First-principles data

compound & space group & case & functional & hole mass (harmonic mean over directions) [m_e] \\
\hline
rhombohedral NaN₃ & R3̄m, No. 166 & at 5 gigapascals & PBEsol+D3(BJ) & 1.889 \\
cubic Cs₃Bi & Fm3̄m, No. 225 & - & GLLB-SC & 0.920 \\